DFT results

formula  space group  functional  E_form [eV per atom]
intermetallic Y2NiPd  Pmn21  DFT (r2SCAN)  -0.63
Mn2Pt3Zn  P4/mmm  DFT (r2SCAN)  -0.72
francium calcium chloride (Fr4Ca3Cl10)  I4/mmm  r²SCAN+rVV10  -2.62
C9H8N12O8  P-1  r²SCAN+rVV10  -0.04
palladium sulfide (Pd2S3)  Pmmn  r²SCAN+rVV10  -0.31
intermetallic YPd2Au  P4/mmm  DFT (r2SCAN)  -0.87
BaGaAsF  P4/nmm  DFT (r2SCAN)  -1.98
Ga3O3N  Pm  DFT (r2SCAN)  -1.61
C9H10ClNO  P-1  r²SCAN+rVV10  -0.17
lanthanum rhodium carbide (LaRhC2)  Amm2  DFT (r2SCAN)  -0.43
hafnium vanadium ruthenium boride (HfV2Ru5B2)  P4/mbm  DFT (r2SCAN)  -0.38
SrCoAl6  P4/mmm  DFT (r2SCAN)  -0.24
intermetallic ScZnSn2  P4/mmm  DFT (r2SCAN)  -0.29
cesium yttrium tin chloride (CsYSnCl6)  P312  r²SCAN+rVV10  -2.12
intermetallic VFe2Pt2  C2/m  DFT (r2SCAN)  -0.38
yttrium copper sulfide (YCu2S3)  C2/m  DFT (r2SCAN)  -1.07
calcium tin sulfide (Ca2Sn2S5)  Cmc21  r²SCAN+rVV10  -1.29
DyPN2  Pmmn  DFT (r2SCAN)  -1.23
intermetallic ScCo2Al10  Cmcm  DFT (r2SCAN)  -0.34
intermetallic Ru2TaIn  P4/mmm  DFT (r2SCAN)  -0.34
intermetallic TiFe4Cu  F-43m  DFT (r2SCAN)  0.04
sodium copper sulfide (Na2Cu4S3)  C2/m  DFT (r2SCAN)  -0.62
lanthanum nickel phosphide (LaNiP)  I41md  DFT (r2SCAN)  -1.27
lithium thallium manganese chloride (Li2TlMnCl6)  P-1  r²SCAN+U+rVV10  -1.54